Computed values

r²SCAN gives the (010) face of orthorhombic Ti5TaCo6 (space group Cmmm) (6.3 Å film) (remark: doubtful) a magnetization M of 0.1 μ_B/atom.

r²SCAN+rVV10 gives rhombohedral Ni2AgSn4 (space group R-3m) an electronic density of states near the Fermi level (within about 0.2 eV) of 0.325 states/eV per atom.

r²SCAN gives tetragonal TiRu2Al (space group P4/mmm) an electronic density of states near the Fermi level (within about 0.4 eV) of 0.589 states/eV per atom.

r²SCAN gives a neutral Au-on-Mg antisite in Mg4AuCu (space group I422) (48-atom cell, from the pure elements) an E_form of -0.2 eV.